compound  space group  theory  volume [Å³/atom]
Hf<sub>5</sub>W  #123  r2SCAN  21